Calculated properties

Calculations on three-coordinated O vacancy next to the Si dopant in ZrO2 (Δμ(O) = −4.5 eV) with VASP (PBEsol, Makov-Payne) yield a first-electron thermal trap depth below the CBM of 0.645 eV, a photoionization energy of the first trapped electron of 1.44 eV and an Eb of 0.823 eV. Calculations on threefold-coordinated oxygen vacancy in polar HfO2 at Δμ(O) = −2 eV with VASP (HSE06 single points, Freysoldt) yield a first-electron thermal trap depth below the CBM of 2.49 eV and a relaxation energy for the first trapped electron of 1.24 eV. With VASP (PBEsol, Makov-Payne), we obtain for neighboring F–Ti pair in Y2O3 with F in fourfold coordination at Δμ(O) = −4.5 eV a first-electron thermal trap depth below the CBM of 1.04 eV, a relaxation energy for the first trapped electron of 1.08 eV and an Eb of -0.0591 eV.